DFT results

polar orthorhombic (Pca21) Hf<sub>0.5</sub>Zr<sub>0.5</sub>O<sub>2</sub> with Lu on 6.25% of the cation sites and compensating vacancies on 1.56% of the O sites (on a (001) polar-phase template at 0% epitaxial strain, in its own energetically favored orientation, one Hf<sub>15</sub>Zr<sub>15</sub>Lu<sub>2</sub>O<sub>63</sub> quasirandom configuration) was studied in r2SCAN+rVV10, where its mean Bader charge of Lu equals 2.21 e, its mean Bader charge of Hf equals 2.73 e, its mean Bader charge of Zr equals 2.69 e and its mean Bader charge of O equals -1.36 e.